Calculated properties

With LAK on r²SCAN geometries, we obtain for Ge_Zn-doped Zn2SnO4 (P4122) at 6.25% site fraction, 1.5×10²¹ Ge/cm³ (charge-neutral periodic doping, site bonded to 4 oxygen atoms, cell fixed to the undoped r2SCAN lattice, dopant site symmetry 2, no spin-orbit interaction) (remark: not checked against measurements; another form is close in energy, and other methods may prefer it) a calculated centroid of the Ge s-derived gap state above the VBM of 1.89 eV, a calculated lower edge of the Ge s gap level relative to the VBM of 1.78 eV, a calculated upper edge of the Ge s impurity band in the gap, above the VBM of 1.94 eV, a Ge s gap-state filling of 100 % and a Ge-projected weight of the Ge s-derived gap state of 29 %.